{"formula": "VBa2OF6", "sg": "Cc, no. 9", "xc": "r²SCAN+U", "linear pressure coefficient of Eg [meV/GPa]": -21.4, "calculated bandgap volume deformation potential αV [eV]": 1.33, "calculated direct band gap deformation potential ∂Eg,dir/∂ln V [eV]": 1.28, "slope of ln(magnetic moment) vs. ln(volume)": 0.15, "modulus of hydrostatic compression [GPa]": 62.4}